DFT results

HISS+SOC run on TiPd2Cu in I4/mmm finished: atomic volume = 14 Å3/atom
HSE06 run on Si2ZrTiO8 in Imm2 finished: atomic volume = 10 Å3/atom